First-principles data

crystal; symmetry; case; measured; functional; remark; result
strontium zirconium oxide SrZrO3; Pm-3m, #221; 20 GPa; "SrZrO3 (cubic perovskite, Pm-3m) at ambient pressure: a = 4.154 Å; SrZrO3 (cubic, Pm-3m) at ambient pressure: density 5.48 g/cm³ (theoretical (X-ray) density)"; PBEsol; -; "lattice constant a 4.000 Å; D_calc 5.884 g/cm³; average nearest-neighbor distance 2.166 Å; average distance from the Zr site to its 6 nearest neighbors 2.000 Å"
monteponite (CdO); -; 3 GPa; "CdO (Fm-3m) at ambient pressure: a = 4.7 Å; CdO (cubic, Fm-3m) at ambient pressure: density 8150 kg/m³ (298 K)"; PBEsol; -; "lattice constant a 4.656 Å; D_calc 8.450 g/cm³; average nearest-neighbor distance 2.328 Å; d_min(Cd–first shell) 2.328 Å; distance from cadmium to the furthest atom in its first coordination sphere 2.328 Å; volumetric change -1.927 %"
δ-MoN; P63mc, #186; -; "a = 5.725, c = 5.608 Å (hexagonal, N superlattice); MoN (hexagonal): density 9.18 g/cm³ (theoretical (full) density)"; PBE; -; "lattice constant a 5.747 Å; unit-cell edge length c 5.654 Å; D_calc 9.033 g/cm³; average nearest-neighbor distance 2.146 Å"
intermetallic LaBi2; Cmce, #64; +1% (010) biaxial strain; -; PBEsol; -; "lattice constant a 6.618 Å; cell length b 6.421 Å; unit-cell edge length c 18.23 Å; D_calc 9.546 g/cm³; average nearest-neighbor distance 3.185 Å; d_min(La–first shell) 3.260 Å"
ReWSSe3; -; freestanding sheet; -; PBEsol; -; "lattice constant a 3.168 Å; cell length b 5.647 Å; average nearest-neighbor distance 2.440 Å; height difference Δz between the highest and lowest atoms 3.440 Å; d_min(Re–first shell) 2.356 Å; distance from rhenium to the furthest atom in its first coordination sphere 2.522 Å"
tin sulfide SnS2; -; freestanding sheet; -; PBE; -; "lattice constant a 3.694 Å; average nearest-neighbor distance 2.595 Å; height difference Δz between the highest and lowest atoms 2.956 Å"
ReMoS2Se2; P-6m2, #187; uniaxial [1-100] strain of +1%; -; PBE+D3(BJ); -; "lattice constant a 3.179 Å; unit-cell edge length c 12.48 Å; D_calc 7.708 g/cm³; average nearest-neighbor distance 2.468 Å; d_min(Mo–first shell) 2.404 Å; distance from molybdenum to the furthest atom in its first coordination sphere 2.411 Å"
vanadium oxide VO2; Pmc21, #26; 3 GPa; VO2 (P21/c) at ambient pressure: density 4.65 g/cm³; PBE; "not the ground state; doubtful: the cells may differ in a second way, such as a distortion that only some of them made, so their differences needn't come from the stated change"; "lattice constant a 2.828 Å; cell length b 4.822 Å; unit-cell edge length c 9.240 Å; D_calc 4.371 g/cm³; average nearest-neighbor distance 1.843 Å; d_min(O–first shell) 1.819 Å"
InHf2C MAX phase; -; -; a = 3.3, c = 14.73 Å (MAX phase), density 11.57 g/cm³ (theoretical density from lattice parameters); PBE; -; "lattice constant a 3.327 Å; unit-cell edge length c 14.89 Å; D_calc 11.26 g/cm³; average nearest-neighbor distance 2.495 Å"
lithium yttrium zinc phosphide LiYZn6P5; I4mm, #107; 1 GPa; -; PBE+D3(BJ); -; "lattice constant a 3.789 Å; unit-cell edge length c 30.68 Å; D_calc 4.849 g/cm³; average nearest-neighbor distance 2.512 Å; d_min(P–first shell) 2.357 Å; distance from phosphorus to the furthest atom in its first coordination sphere 2.563 Å"
yttrium gallium aluminum nitride YGa2AlN4; Pm, #6; -; -; LDA; -; "lattice constant a 5.213 Å; cell length b 3.277 Å; unit-cell edge length c 5.763 Å; D_calc 5.251 g/cm³; average nearest-neighbor distance 1.927 Å; conventional unit cell angle β 90.20 deg"
strontium chromium platinum oxide Sr6Cr5PtO18; P3m1, #156; -; -; PBE+U; -; "lattice constant a 5.574 Å; unit-cell edge length c 13.88 Å"